DFT results

r²SCAN+rVV10 run on SnSiSe2 in Pmc21, (110) surface finished: γ_surf = 0.40 J m-2
r2SCAN run on Ag3In2 in P-3m1, (01-12) surface finished: γ_surf = 0.83 J m-2
r2SCAN run on Mg2IrGa3 in P63/mmc, (10-12) surface finished: γ_surf = 1.05 J m-2
r2SCAN run on LaNi₂Ga₅ (001) in Immm, NM calculation finished: γ_surf = 1.31 J m-2
r2SCAN run on CuGa₂AsTe₂ (116) in I4̄m2 finished: γ_surf = 0.45 J m-2
r2SCAN run on Ni₂In₃ (011̄1) in P3̄m1, NM calculation finished: γ_surf = 1.12 J m-2
r2SCAN run on PtSO₄ (110) in C2/c finished: γ_surf = 0.29 J m-2
r²SCAN+rVV10 run on Gd3SnO in Pm-3m, (310) surface finished: γ_surf = 1.16 J m-2
r2SCAN run on PtCuIn₄ (100) in P4/mmm finished: γ_surf = 0.95 J m-2
r2SCAN run on BaMg₂Ga₂N₄ (010) in Cm finished: γ_surf = 1.53 J m-2
r²SCAN+rVV10 run on Ba₄SiAs₄ (110) in P4̄3n (remark: perhaps lowered by a distortion) finished: γ_surf = 0.93 J m-2
r²SCAN+rVV10 run on ordered ZnSe₀.₂S₀.₈ (100) in I4̄m2 finished: γ_surf = 0.65 J m-2